{"formula": "HfO2", "sg": "Pca21", "case": "nearest-neighbor H_i–Ti_Hf pair, 0 charge state, S = 1/2, symmetry close to C1", "xc": "HSE06", "remark": "the electron may be partly the host's own", "net spin on all the H atoms [electrons]": 0.01, "net spin on all the Hf atoms [electrons]": 0.01, "net spin on all the O atoms [electrons]": 0.07, "net spin on all the Ti atoms [electrons]": 0.91}